Computed values

Formula, Symmetry, System, Method, Remark, Result
atomic I on Si-terminated Mo3Si(110) with 5.9 I per nm² preadsorbed, -, cell cross-section 1.35 nm^2, RPBE//rev-vdW-DF2, the same calculation in rev-vdW-DF2 missed its lab check on clean surfaces, adsorption energy (negative if bound) -0.45 eV; change in adsorption energy from the clean surface (positive if weaker) 1.57 eV
near-interface carbon interstitial in SiO2/4H-SiC(1-100), -, "5.1 Å deep in a-SiO2 from interface 2, coordination 1 O + 1 Si (q = +2), 1 O + 2 Si (q = -2)", HSE, one site in one model; a metastable level; includes a wider rearrangement of the stack; this method missed its lab check, transition level above valence band of 4H-SiC (+1/0) 1.09 eV; transition level below conduction band of 4H-SiC (+1/0) 2.05 eV; transition level above valence band of amorphous SiO2 (+1/0) 3.45 eV; transition level below conduction band of amorphous SiO2 (+1/0) 4.02 eV
a bilayer of H-WSeTe (Se-W-Te from the bottom) sliding from AbA BcB to AbA CaC stacking, -, "sites lettered from the bottom, anions in capitals", LDA, not checked against measurements; the LDA lacks long-range dispersion, interlayer binding energy (in AbA BcB stacking) 13.98 meV/Å²
gaseous n-C5H12, -, name: pentane, binary-encounter-Bethe (BEB) theory on G0W0 levels//ωB97X-D3(BJ), not checked against measurements, electron energy at the peak of the ionization cross section 72 eV
amorphous oxide with a metal composition of In:Ga:Zn = 2:3:1, -, "O atom (bonded to 1 In and 2 Ga; 3.40 Å from the defect) at an O vacancy (charge +2; the missing O was bonded to 2 Ga and 1 Zn; nearest metals Ga at 2.0 Å, Zn at 2.1 Å, Zn at 2.7 Å, Ga at 3.2 Å and Ga at 3.2 Å)", HSE06 on r²SCAN geometries, "such values missed their lab check; a learned potential made the glass; includes a lasting rearrangement of the glass; the sign means little, as η is near 1", quadrupole coupling C_Q of ¹⁷O 5.74 MHz
CaF2, Fm-3m, "Sc migration by the vacancy mechanism, path: the lowest for long-range travel, on Ca's site, paired with a vacancy of Ca, charge -1", GGA-PBEsol, not checked against measurements, lowest principal value of the saddle's elastic dipole less the ground state's orientation average (positive if it expands the crystal) 6.5 eV; middle principal value of the saddle's elastic dipole less the ground state's orientation average (positive if it expands the crystal) 13.3 eV; highest principal value of the saddle's elastic dipole less the ground state's orientation average (positive if it expands the crystal) 14.4 eV
α-quartz SiO2, P3221, "As–C complex (As_Si–C_O), total magnetic moment 2 μB for q = +3 and 1 μB for q = +2, metastable configuration at q = +2", DD-r²SCAN, it has rearranged away from the named sites; one charge is never the lowest (negative U); the same atoms are lower as another defect; the spin is unsure; the pair isn't bound at some charges; an unsure charge correction; such values missed their lab check, "relaxation energy (charge +3, from the geometry of charge +2) 1.49 eV; Huang Rhys factor (charge +3, from the geometry of charge +2) 61; effective phonon energy (charge +3, along the +3/+2 configuration coordinate) 20 meV; relaxation energy (charge +2, from the geometry of charge +3) 1.88 eV; Huang Rhys factor (charge +2, from the geometry of charge +3) 56; effective phonon energy (charge +2, along the +3/+2 configuration coordinate) 29 meV"
a single Y adatom on Au(100), -, -, transition-state theory on PBEsol with r²SCAN+rVV10's prefactor, "the same calculation in r2SCAN+rVV10 missed its lab check on barriers; the adatom is metastable, as it's lower once it enters or rearranges the surface; the prefactor is assumed, and may be tenfold off", rate per path of exchange with a surface atom (25 °C) 4.5e+09 s⁻¹; rate per path of exchange with a surface atom (100 °C) 1.6e+10 s⁻¹; rate per path of exchange with a surface atom (250 °C) 6.9e+10 s⁻¹